Calculated properties

Calculations on KNa2BeF5 (I4/mcm) with DFT-r2SCAN yield a volume of 12.2 Å³ per atom.

Calculations on Hg2AsCl (P2/m) with DFT-HSE06 yield a calculated least direct gap of 0.78 eV.